First-principles data

With r2SCAN+rVV10, we obtain for an N atom (in C4H12N2Sb; bonded to 2 C and Sb; accepting an H bond from O; one of 2 alike) of the adsorbed product of the step O-H* + Sb(NMe2)3 → O-Sb(NMe2)2* + HNMe2 on hydroxyl-covered (0001) face of alpha-Al2O3 bearing 15.3 bridged OH groups per square nanometre (coverage = 0.73/nm2) (remark: the product may have lower forms) a r(N-C) of 1.45 angstrom, a r(N-Sb) of 2.09 angstrom, a hydrogen-bond distance to the H of the donor O–H group of 1.84 angstrom and a perpendicular height above the outermost heavy atom of the adsorbate-free substrate of 2.5 angstrom.